At the hybrid DFT (HSE06) level, InGa3S6 (space group P1) shows an atomic volume of 23.1 Å3/atom.
Experimentally, CdO (Fm-3m) has an optical gap of 2.5 eV (direct). According to DFT (r2SCAN), cadmium oxide (space group I4/m, no. 87) has a calculated widest band gap in the vicinity of the Fermi level of 0.618 eV and a calculated occupied-unoccupied gap of 0.618 eV.
According to r2SCAN+rVV10, a neutral P-site vacancy (V<sub>P</sub>) in FePSe (space group P2<sub>1</sub>/c, no. 14) (48-atom cell) has a cell spin magnetic moment of 5 μB and a maximum local spin moment of 2.181 μB.
According to HSEsol, an Ag-for-Ir substitution (Ag<sub>Ir</sub>) in ScHfIr<sub>2</sub> (space group P4/mmm, no. 123) (1 in 16) has an average DOS within approximately ±0.4 eV of the Fermi level of 0.350 states/eV per atom.